monoclinic hafnium(IV) oxide (P21/c), P_Hf, charge +1, C1 symmetry, local vibrational mode: the 2nd highest of 4
functional: r²SCAN
mode kinetic energy fraction on the defect P: 0.34
fractional contribution to the mode's kinetic energy from the larger contributor of 2 oxygen atoms 1.56 Å from the defect's phosphorus: 0.34
squared amplitude of the normalised mass-weighted eigenvector on one O atom at a distance of 1.53 Å from the defect P: 0.17
kinetic energy distribution (KED) fraction for the more weakly contributing of 2 O atoms located 1.56 Å from the defect P: 0.10

diamond cubic elemental silicon (Fd-3m), C_Si–Zn_Si complex, charge 0, C3v symmetry, local vibrational mode: the highest of 2, 2-fold degenerate
functional: r²SCAN
remark: another spin is lower in r2SCAN
mode kinetic energy fraction on the defect C: 0.80
greater of the fractional contributions to the mode kinetic energy from the 2 Si neighbours 1.95 Å away from the C of the defect: 0.07
lower of the kinetic energy distribution (KED) fractions for the 2 silicon atoms 1.95 Å from the defect's carbon: 0.06
squared amplitude of the normalized mass-weighted eigenvector on a Si atom 1.96 Å from the defect C: 0.06

hexagonal gallium mononitride, As_N–H_i complex, charge +1, Cs symmetry, local vibrational mode: the 2nd highest of 4, a bend or wag of H across its bond to N
functional: r²SCAN
mode kinetic energy fraction on the defect H: 0.93
squared amplitude of the normalised mass-weighted eigenvector on one N atom at a distance of 1.03 Å from the defect H: 0.06
angle of the mode eigenvector to the crystallographic c axis at the defect's hydrogen atom: 47 °

alpha-quartz silicon(IV) oxide (P3221), Sn_Si–O_i complex, charge 0, C1 symmetry, local vibrational mode: the only one, in a phonon gap
functional: r²SCAN
mode kinetic energy fraction on O at 1.51 Å from the defect's O: 0.55
mode kinetic energy fraction on the defect O: 0.24
fractional contribution to the mode kinetic energy from a Si atom in the neighbourhood of the defect: 0.15
angle of the mode eigenvector to the crystallographic c axis at the defect's oxygen atom: 26 °

β-trisilicon tetranitride, Ti_Si–H_i complex, charge 0, Cs symmetry, local vibrational mode: the highest of 3, mainly a stretch of N-H
functional: r²SCAN
mode kinetic energy fraction on the defect H: 0.94
squared amplitude of the normalised mass-weighted eigenvector on one N atom at a distance of 1.03 Å from the defect H: 0.06
angle of the mode eigenvector to the crystallographic c axis at the defect's hydrogen atom: 90 °

4H-carborundum, C_Si–O_C complex, 4H polytype, charge +2, Cs symmetry, local vibrational mode: the 2nd highest of 2
functional: r²SCAN
remark: may lie within the host's longitudinal optical band
mode kinetic energy fraction on the defect C: 0.52
fraction of the mode's kinetic energy on one C atom 1.53 Å from the defect C atom: 0.14
fractional contribution to the mode's kinetic energy from one C neighbor 1.52 Å from the defect C (top contributor of 2 such neighbors): 0.11
fractional contribution to the mode kinetic energy from the lesser contributor of 2 carbon atoms 1.52 Å from the defect's carbon: 0.07
angle of the mode eigenvector to the crystallographic c axis at the defect's carbon atom: 22 °